Simulation summary

crystal  system  method  remark  result
hexagonal GaN  aluminum-nitrogen pair (Al_{Ga}–N_{i}), charge +3, C3v symmetry, local vibrational mode: the 5th highest of 6, in a phonon gap  r2SCAN meta-GGA  -  fractional contribution to the kinetic energy of the mode from one nitrogen atom located 2.18 Å from the defect aluminum 0.55; mode kinetic energy fraction on the defect Al 0.14; mode kinetic energy fraction on N at 1.12 Å from the defect's N 0.07; mode kinetic energy fraction on the defect N 0.06; maximum kinetic energy distribution (KED) fraction among the 3 gallium atoms 2.68 Å from the defect's aluminum 0.02; fraction of the mode's kinetic energy on a Ga atom 2.68 Å from the defect's Al atom (2nd largest fraction among 3 such atoms) 0.02
reaction of adsorbed Hf(NH2)F2 to give adsorbed Hf(HF)(NH)F on a slab of HfN(100) terminated by Hf/N  -  r2SCAN+rVV10//rev-vdW-DF2  the same calculation in rev-vdW-DF2 missed its lab check; no saddle, and the path may rise further  energy of the highest point on the proposed path relative to the adsorbed reactant 2.88 eV
monoclinic As2Se3  oxygen on the selenium site, 4e Wyckoff site, 2 As neighbours, mean distance 2.41 Å  DD-RSH-CAM  a lower state may be missing  sole stable charge state 0.00 e
GaN(0001)–Al2O3 interface structure  Ga atom (bonded to 3 N at 1.86 to 1.88 Å; 2.0 Å from the defect's centre; 4.1 Å into the GaN from the interface at the Ga face (0001) of GaN) at interstitial H (charge +1; 2.2 Å into the GaN from the interface at the Ga face (0001) of GaN) in a stack  HSE06 ΔSCF  atoms' shifts narrowly missed their lab check; one small model of the interface; the glass has partly ordered  Ga 2p BE shift vs. the same atom without the defect 1.20 eV